Computed values

| crystal | space group | case | theory | surface energy [J/m2] |
|---|---|---|---|---|
| Sr2Ca2SiGe | Pmn21 | (100) surface, d_slab = 7.4 Å | DFT-PBEsol | 0.82 |
| PtNi3Al4 | P4/mmm | (110) surface, d_slab = 6.1 Å | DFT-PBEsol | 1.64 |
| Al2Cu | P-3m1 | (0001) surface, 6.2 Å film | PET-MAD-S 1.6 (machine-learned potential) | 1.02 |
| tetragonal lanthanum vanadate | - | (110) surface, d_slab = 10.5 Å | PET-MAD-S 1.6+D3(BJ) (machine-learned potential) | 0.92 |